compound, space group, case, functional, nearest-neighbor distance averaged over all atoms [Å], minimum distance from H to its nearest neighbors [Å], maximum distance from H to its first-shell neighbors [Å]
C6H5I2N, #19, "+2% (010) biaxial strain, out-of-plane dimension fixed", r2SCAN+D3(BJ), 1.279, 1.012, 1.085